First-principles data

crystal & case & theory & remark & depth of the projectile (at 421.3 fs) [Å] \\
\hline
fluorine-terminated silicon (100) in the 2×1 reconstruction (one F at each end of every dimer) & one impact of a neutral 50 eV Ar atom, incidence at 55° to the normal, projectile path 1.84 Å from F raised 1.5 Å above the top and 1.23 Å from F raised 1.5 Å above the top, 0 K slab, depths from the highest atom of the host, negative above it & r2SCAN molecular dynamics & one trajectory, not a mean & -4.05 \\